{"compound": "Br3 Ca1 Cd2 Sb1", "space_group": "P4/mmm, #123", "method": "DFT-LDA", "remark": "doubtful: the cell and its end members may not have kept one structure", "energy of mixing from Ca3SbBr3 and Cd3SbBr3 in the Pm-3m structure [meV/atom]": -3.898}